Computed values

DFT (r2SCAN) gives Cu3Ge in I4/mmm, no. 139 a Drude plasma energy ħΩ_p of 7.06 eV, an RMS Fermi velocity of 9.15 ×10⁵ m/s, an interconnect figure of merit ρλ of 9.72 ×10⁻¹⁶ Ω m², a minimum unscreened plasma frequency of 6.26 eV, a largest principal plasma frequency of 7.43 eV and a product of resistivity and electron mean free path along the most favourable axis of 9.04 ×10⁻¹⁶ Ω m².

DFT (r2SCAN) gives Ca2Au2Al in C2/c a Drude plasma energy ħΩ_p of 4.29 eV, an RMS Fermi velocity of 5.52 ×10⁵ m/s, an interconnect figure of merit ρλ of 16.0 ×10⁻¹⁶ Ω m², a minimum unscreened plasma frequency of 3.37 eV, a largest principal plasma frequency of 5.44 eV and a product of resistivity and electron mean free path along the most favourable axis of 10.2 ×10⁻¹⁶ Ω m².